At the RPBE on r2SCAN geometries level, Mg diffusing by the vacancy mechanism in cubic Al1 Ni1 (Pm-3m) (substitutional on the Al site, paired with V_Al) (remark: not checked against measurements; an upper bound; activation energies built on it missed their lab check) shows a migration energy for three-dimensional diffusion of 1.79 eV and a highest saddle-point energy for solute jumps, relative to the most stable solute–vacancy pair of 1.41 eV.